First-principles data

## hexagonal GaAuMg (P-62m, no. 189), ε_biax = +2% in the (11-20) plane, all other strains zero
r²SCAN results
remark: doubtful
elastic strain energy: 8.140 meV/atom

## orthorhombic AlGaInSb3 (Imm2, no. 44), +4.5% [010]/[100] shear strain
PBEsol results
elastic strain energy: 3.580 meV/atom
shearing stress (τ): 0.828 GPa

## MnFeCo2Ni4 (Pmm2), -0.5% uniaxial strain along [001]
MEAM (force field) results
elastic strain energy: 0.144 meV/atom
uniaxial normal stress (compression negative): -0.814 GPa

## InAlP2 (R3m), +2.4% uniaxial strain along [11-20], other dimensions held
GFN1-xTB (tight binding) results
elastic strain energy: 4.480 meV/atom
uniaxial normal stress (compression negative): 2.492 GPa

## rhombohedral AlBiSc2O6 (R3, no. 146), uniaxially strained by +2% along [0001]
SevenNet-0 (machine-learned potential) results
elastic strain energy: 2.192 meV/atom
uniaxial normal stress (compression negative): 2.886 GPa

## cubic Si4GeC3 (P-43m, no. 215), (110)-plane biaxial strain: -1%
SevenNet-0 (machine-learned potential) results
elastic strain energy: 1.872 meV/atom
average in-plane normal stress (+ tensile, − compressive): -2.362 GPa

## hexagonal BaS (barium monosulfide) (P63/mmc, no. 194), uniaxially strained by +1.6% along [1-100]
PBE+D3 results
elastic strain energy: 1.243 meV/atom
uniaxial normal stress (compression negative): 0.846 GPa

## epsilon-InSe (P-6m2), +2% biaxial strain in the (0001) plane
PBE+D3(BJ) results
elastic strain energy: 4.673 meV/atom
average in-plane normal stress (+ tensile, − compressive): 1.332 GPa